Calculated properties

[r²SCAN] a-In-Ga-O (cation ratio In:Ga = 1:5), Ga atom (bonded to 4 O; 4.00 Å from the defect) at an O vacancy (charge +2; the missing O was bonded to 1 In and 2 Ga; nearest metals Ga at 2.1 Å, Ga at 2.3 Å, In at 2.4 Å, Ga at 3.1 Å and Ga at 3.2 Å) (remark: such values missed their lab check; a learned potential made the glass; includes a lasting rearrangement of the glass): quadrupole coupling C_Q of ⁷¹Ga = -12.8 MHz, field-gradient asymmetry η = 0.28